Simulation summary

When the breaking of the germanium-germanium bond in Ge(GeH3)(OH)2-GeH3 (a molecular model of germanium) by liquid water (+3 explicit H2O, pure H2O, associative) is calculated with r2SCAN-D4/SMD//B3LYP-D4 (remark: this method missed its lab check; in ωB97M-V/SMD it lies below a neighboring minimum, so is no barrier from that side), the Gibbs energy of the first transition state relative to the separated reactants (Ge-O forms and H transfer, 25 °C) is 82.0 kJ/mol and the Gibbs energy of the third transition state relative to the separated reactants (2 H transfers, 25 °C) is 114.0 kJ/mol.
When Ge–Ge oxidation in GeH2F–GeH3 (Ge cluster model) by CH3CO3H(aq) (1 M etchant, +3 explicit H2O, multi-step oxidation) is calculated with PBE0-D3(BJ)/SMD//B3LYP-D4 (remark: this method missed its lab check; in ωB97M-V/SMD it lies below a neighboring minimum, so is no barrier from that side), the Gibbs energy of the first transition state relative to the separated reactants (Ge-O forms and 2 H transfers, 25 °C) is 50.9 kJ/mol.
We ran ωB97M-V/SMD//B3LYP-D4 on the Si–H cleavage reaction of SiF3-H with HF2⁻ in water (extra explicit waters: 3, etchant: 1 M, mechanism: associative) (remark: this method missed its lab check; no saddle was found, so a constrained structure stands in for it; in ωB97M-V/SMD it lies below a neighboring minimum, so is no barrier from that side) and found that its Gibbs energy of the first transition state relative to the separated reactants (Si-F forms, 25 °C) is 28.6 kJ/mol.
We ran r2SCAN-D4/SMD//B3LYP-D4 on the aqueous oxidation of the Si-Si bond of SiH(SiH3)2-SiH3 (a cluster model of silicon) by H2O2 with F⁻ (3 more explicit waters, c(etchant) = 1 mol/L, etchant preassembled, oxidation in multiple steps) (remark: this method missed its lab check; in ωB97M-V/SMD it lies below a neighboring minimum, so is no barrier from that side) and found that its Gibbs energy of the first transition state relative to the separated reactants (Si-O forms and 2 H transfers, 25 °C) is 61.2 kJ/mol.
When the cleavage of the Si-O bond in SiH(SiH3)2-OH (Si cluster model) by aqueous HF (extra explicit waters: 3, etchant: 1 M, mechanism: associative) is calculated with PBE0-D3(BJ)/SMD//B3LYP-D4 (remark: this method missed its lab check; in ωB97M-V/SMD it lies below a neighboring minimum, so is no barrier from that side), the Gibbs energy of the first transition state relative to the separated reactants (Si-F forms and 2 H transfers, 25 °C) is 58.1 kJ/mol and the Gibbs energy of the second transition state relative to the separated reactants (Si-O breaks and 2 H transfers, 25 °C) is 58.7 kJ/mol.
When the breaking of the Si-O bond in a cluster model of SiO2, Si(OSiH3)2F-OSiH3, on reaction with HCl in the aqueous phase (associative mechanism, 3 additional explicit waters, preformed etchant complex at 1 mol/L) is calculated with PBE0-D3(BJ)/SMD//B3LYP-D4 (remark: this method missed its lab check; in ωB97M-V/SMD it lies below a neighboring minimum, so is no barrier from that side), the Gibbs energy of the first transition state relative to the separated reactants (Si-Cl forms, 25 °C) is 81.6 kJ/mol.
We ran LC-ωPBE-D3(BJ)/SMD//B3LYP-D4 on the aqueous cleavage of the Ge-Si bond of GeH(GeH3)(SiH3)-SiH3 (a cluster model of SiGe) by OH⁻ (3 further explicit waters, etchant at 1 mol/L, direct path with no adduct) (remark: this method missed its lab check; no saddle was found, so a constrained structure stands in for it) and found that its Gibbs energy of the first transition state relative to the separated reactants (Ge-O forms, Ge-Si breaks and H transfer, 25 °C) is 143.0 kJ/mol.
We ran LC-ωPBE-D3(BJ)/SMD//B3LYP-D4 on aqueous-phase Ge–H bond breaking by the HF2⁻ ion in Ge(GeH3)2(OH)-H (a molecular model of germanium) (extra explicit waters: 3, etchant: 1 M, mechanism: associative) (remark: this method missed its lab check; no saddle was found, so a constrained structure stands in for it) and found that its Gibbs energy of the first transition state relative to the separated reactants (Ge-F forms, 25 °C) is 59.1 kJ/mol.
When the aqueous cleavage of the B-O bond of B(OH)2-OH by H2O2 (keeping its O-O bond) (extra explicit waters: 3, etchant: 1 M, mechanism: associative) is calculated with ωB97M-V/C-PCM//B3LYP-D4 (remark: this method missed its lab check; in ωB97M-V/SMD it lies below a neighboring minimum, so is no barrier from that side), the Gibbs energy of the first transition state relative to the separated reactants (B-O forms and H transfer, 25 °C) is 60.6 kJ/mol and the Gibbs energy of the second transition state relative to the separated reactants (H transfer, 25 °C) is 54.9 kJ/mol.
We ran LC-ωPBE-D3(BJ)/SMD//B3LYP-D4 on the GeH(GeH3)(OH)-H + HO2⁻ reaction (aqueous Ge–H oxidation, Ge cluster model) (1 M etchant, +3 explicit H2O, multi-step oxidation) (remark: this method missed its lab check; no saddle was found, so a constrained structure stands in for it) and found that its Gibbs energy of the first transition state relative to the separated reactants (Ge-O forms, 25 °C) is 22.9 kJ/mol.
When the aqueous cleavage of the Ge-Si bond of Ge(GeH3)(SiH3)(OH)-SiH3 (a cluster model of SiGe) by F⁻ (3 further explicit waters, etchant at 1 mol/L, direct path with no adduct) is calculated with LC-ωPBE-D3(BJ)/SMD//B3LYP-D4 (remark: this method missed its lab check; no saddle was found, so a constrained structure stands in for it), the Gibbs energy of the first transition state relative to the separated reactants (Ge-F forms and Ge-Si breaks, 25 °C) is 162.1 kJ/mol.
When the aqueous oxidation of the Si-Si bond of SiH2-SiH2 in the ring SiH2(SiH2)3 (a cluster model of amorphous silicon) by peracetic acid (1 M etchant, +3 explicit H2O, multi-step oxidation) is calculated with ωB97M-V/C-PCM//B3LYP-D4 (remark: this method missed its lab check; in ωB97M-V/SMD it lies below a neighboring minimum, so is no barrier from that side), the Gibbs energy of the first transition state relative to the separated reactants (Si-O forms and 2 H transfers, 25 °C) is 85.2 kJ/mol.
We ran PBE0-D3(BJ)/SMD//B3LYP-D4 on the aqueous cleavage of the P-O bond of [PH(O)2-OCH2CH3]⁻ by OH⁻ (extra explicit waters: 3, etchant: 1 M, mechanism: associative) (remark: this method missed its lab check; in ωB97M-V/SMD it lies below a neighboring minimum, so is no barrier from that side; continuum solvation is poor at so high a charge) and found that its Gibbs energy of the first transition state relative to the separated reactants (P-O forms, 25 °C) is 120.1 kJ/mol and its Gibbs energy of the second transition state relative to the separated reactants (P-O breaks and H transfer, 25 °C) is 118.0 kJ/mol.
We ran ωB97M-V/C-PCM//B3LYP-D4 on aqueous-phase Si–Cl bond cleavage by H2O in a Si(SiH3)3–Cl cluster representing silicon after halogen etching (+3 explicit H2O, pure H2O, associative) (remark: this method missed its lab check; no saddle was found, so a constrained structure stands in for it) and found that its Gibbs energy of the first transition state relative to the separated reactants (Si-O forms, 25 °C) is 28.7 kJ/mol.
We ran PBE0-D3(BJ)/SMD//B3LYP-D4 on the aqueous cleavage of the Si-N bond of Si(NH2)F2-NH2 (a cluster model of silicon nitride) by HF with H3O⁺ (3 further explicit waters, etchant at 1 mol/L, its parts already together, associative path) (remark: this method missed its lab check; in ωB97M-V/SMD it lies below a neighboring minimum, so is no barrier from that side) and found that its Gibbs energy of the first transition state relative to the separated reactants (Si-F forms and H transfer, 25 °C) is 16.4 kJ/mol, its Gibbs energy of the second transition state relative to the separated reactants (H transfer, 25 °C) is -63.4 kJ/mol and its Gibbs energy of the fourth transition state relative to the separated reactants (H transfer, 25 °C) is -120.3 kJ/mol.
We ran r2SCAN-D4/SMD//B3LYP-D4 on the aqueous cleavage of the Ge-Si bond of GeH2(SiH3)-SiH3 (a cluster model of SiGe) by OH⁻ with N(CH3)4⁺ (3 further explicit waters, etchant at 1 mol/L, its parts already together, direct path with no adduct) (remark: this method missed its lab check; no saddle was found, so a constrained structure stands in for it) and found that its Gibbs energy of the first transition state relative to the separated reactants (Ge-O forms, Ge-Si breaks and H transfer, 25 °C) is 117.7 kJ/mol.
When Si–C bond scission in SiF3-CH3, a molecular model of low-k organosilicate glass, via acidic hydrolysis with H3O⁺ in water (extra explicit waters: 2, etchant: 1 M, mechanism: associative) is calculated with r2SCAN-D4/SMD//B3LYP-D4 (remark: this method missed its lab check; in ωB97M-V/SMD it lies below a neighboring minimum, so is no barrier from that side; probably too high, as the hydronium must stay beside the bond), the Gibbs energy of the first transition state relative to the separated reactants (Si-O forms, 25 °C) is 61.1 kJ/mol.
When the aqueous oxidation of the Si-H bond of Si(AsH2)(SiH3)(OH)-H (a cluster model of silicon with arsenic) by H2O2 (1 M etchant, +3 explicit H2O, multi-step oxidation) is calculated with r2SCAN-D4/SMD//B3LYP-D4 (remark: this method missed its lab check; in ωB97M-V/SMD it lies below a neighboring minimum, so is no barrier from that side), the Gibbs energy of the first transition state relative to the separated reactants (Si-O forms and H transfer, 25 °C) is 55.3 kJ/mol.
When OH⁻-mediated In–As bond scission in the InAs model cluster In(OH)2(H2O)-AsH2 in water (1 M etchant, +3 explicit H2O, hydrolytic cleavage) is calculated with ωB97M-V/SMD//B3LYP-D4 (remark: this method missed its lab check; no saddle was found, so a constrained structure stands in for it; includes the metal's uptake of water; the metal may hold too few waters), the Gibbs energy of the first transition state relative to the separated reactants (In-As breaks, 25 °C) is 72.5 kJ/mol.
We ran ωB97M-V/SMD//B3LYP-D4 on the aqueous cleavage of the Ge-H bond of GeF3-H by HF (3 further explicit waters, etchant at 1 mol/L, associative path) (remark: this method missed its lab check; no saddle was found, so a constrained structure stands in for it) and found that its Gibbs energy of the first transition state relative to the separated reactants (Ge-O forms, 25 °C) is 33.4 kJ/mol.
We ran LC-ωPBE-D3(BJ)/SMD//B3LYP-D4 on the aqueous cleavage of the Si-O bond of C8H24O4Si4 (SMILES C[Si]1(C)O[Si](C)(C)O[Si:1](C)(C)[O:2][Si](C)(C)O1, between its mapped atoms) by acid hydrolysis with H3O⁺ (extra explicit waters: 3, etchant: 1 M, mechanism: associative) (remark: this method missed its lab check; a structure keeps a stray imaginary mode; probably too high, as the hydronium must stay beside the bond) and found that its Gibbs energy of the first transition state relative to the separated reactants (Si-O forms and H transfer, 25 °C) is 93.2 kJ/mol.
We ran r2SCAN-D4/SMD//B3LYP-D4 on the aqueous oxidation of the Si-Si bond of Si(OH)F-Si on an edge of a ten-atom cage cut from silicon and capped with H, as on a (100) face (a cluster model of silicon) by HO2⁻ (3 further explicit waters, etchant at 1 mol/L, multistep oxidation) (remark: this method missed its lab check; no saddle was found, so a constrained structure stands in for it) and found that its Gibbs energy of the first transition state relative to the separated reactants (Si-O forms, 25 °C) is 9.5 kJ/mol.
We ran r2SCAN-D4/SMD//B3LYP-D4 on the aqueous cleavage of the Si-O bond of Si(OSi(OH)3)(OH)2-OSi(OH)3 (a cluster model of SiO2) by water (+3 explicit H2O, pure H2O, associative) (remark: this method missed its lab check; in ωB97M-V/SMD it lies below a neighboring minimum, so is no barrier from that side) and found that its Gibbs energy of the first transition state relative to the separated reactants (Si-O forms and 2 H transfers, 25 °C) is 56.1 kJ/mol and its Gibbs energy of the second transition state relative to the separated reactants (H transfer, 25 °C) is 62.4 kJ/mol.
When the aqueous oxidation of the Si-H bond of Si(SiH3)F2-H (a cluster model of silicon) by HO2⁻ (3 further explicit waters, etchant at 1 mol/L, multistep oxidation) is calculated with ωB97M-V/C-PCM//B3LYP-D4 (remark: this method missed its lab check; no saddle was found, so a constrained structure stands in for it), the Gibbs energy of the first transition state relative to the separated reactants (Si-O forms, 25 °C) is 18.9 kJ/mol.
When HF2⁻-mediated Si–Ge bond scission in the SiGe model cluster SiH2F-GeH3 in water (extra explicit waters: 3, etchant: 1 M, mechanism: associative) is calculated with r2SCAN-D4/SMD//B3LYP-D4 (remark: this method missed its lab check; no saddle was found, so a constrained structure stands in for it), the Gibbs energy of the first transition state relative to the separated reactants (Si-F forms, 25 °C) is 30.4 kJ/mol.
When the splitting of the germanium–hydrogen bond of GeH(SiH3)F–H (a cluster mimicking SiGe) by solvent water (+3 explicit H2O, pure H2O, associative) is calculated with ωB97M-V/SMD//B3LYP-D4 (remark: this method missed its lab check; no saddle was found, so a constrained structure stands in for it), the Gibbs energy of the first transition state relative to the separated reactants (Ge-O forms, 25 °C) is 22.4 kJ/mol.
We ran ωB97M-V/SMD//B3LYP-D4 on the breaking of the Si-Ge bond in a cluster model of SiGe, SiH2(OH)-GeH3, on reaction with HF in the aqueous phase (extra explicit waters: 3, etchant: 1 M, mechanism: associative) (remark: this method missed its lab check; in ωB97M-V/SMD it lies below a neighboring minimum, so is no barrier from that side) and found that its Gibbs energy of the first transition state relative to the separated reactants (Si-F forms and 2 H transfers, 25 °C) is 53.6 kJ/mol and its Gibbs energy of the third transition state relative to the separated reactants (2 H transfers, 25 °C) is 49.2 kJ/mol.
We ran LC-ωPBE-D3(BJ)/SMD//B3LYP-D4 on the cleavage of the Si-O bond in the hydrogen silsesquioxane model cluster SiH3-OSiH3 by aqueous OH⁻ (extra explicit waters: 3, etchant: 1 M, mechanism: associative) (remark: this method missed its lab check; in ωB97M-V/SMD it lies below a neighboring minimum, so is no barrier from that side) and found that its Gibbs energy of the first transition state relative to the separated reactants (Si-O forms and H transfer, 25 °C) is 33.8 kJ/mol.
When the reaction of HF2⁻(aq) with the low-k SiOCH model cluster SiF3-CH3 that cleaves the Si–C bond (no further explicit waters, etchant at 1 mol/L, associative path) is calculated with LC-ωPBE-D3(BJ)/SMD//B3LYP-D4 (remark: this method missed its lab check; no saddle was found, so a constrained structure stands in for it; in ωB97M-V/SMD it lies below a neighboring minimum, so is no barrier from that side; with so few waters the separated reactants lie too high, so the etchant seems too reactive), the Gibbs energy of the first transition state relative to the separated reactants (Si-F forms, 25 °C) is 27.0 kJ/mol.
We ran r2SCAN-D4/SMD//B3LYP-D4 on the aqueous reaction of water with the SiO2 model cluster Si(OH)3-OSi(OH)3 that breaks the Si–O bond (+2 explicit H2O, pure H2O, associative) (remark: this method missed its lab check; in ωB97M-V/SMD it lies below a neighboring minimum, so is no barrier from that side) and found that its Gibbs energy of the first transition state relative to the separated reactants (Si-O forms, 25 °C) is 50.3 kJ/mol and its Gibbs energy of the second transition state relative to the separated reactants (H transfer, 25 °C) is 67.7 kJ/mol.
We ran r2SCAN-D4/SMD//B3LYP-D4 on F⁻ attack on a GeF3-OGe(OH)3 cluster representing GeO2 with Ge–O bond rupture in aqueous medium (extra explicit waters: 3, etchant: 1 M, mechanism: associative) (remark: this method missed its lab check; no saddle was found, so a constrained structure stands in for it; in ωB97M-V/SMD it lies below a neighboring minimum, so is no barrier from that side) and found that its Gibbs energy of the first transition state relative to the separated reactants (Ge-F forms, 25 °C) is 2.8 kJ/mol.
We ran ωB97M-V/SMD//B3LYP-D4 on the hydrolysis of the Si–O bond of Si(CH3)(OH)2-OSiH3 (a low-k organosilicate cluster model) in aqueous solution (+3 explicit H2O, pure H2O, associative) (remark: this method missed its lab check; in ωB97M-V/SMD it lies below a neighboring minimum, so is no barrier from that side) and found that its Gibbs energy of the first transition state relative to the separated reactants (Si-O forms and 2 H transfers, 25 °C) is 103.7 kJ/mol and its Gibbs energy of the second transition state relative to the separated reactants (Si-O breaks and H transfer, 25 °C) is 102.2 kJ/mol.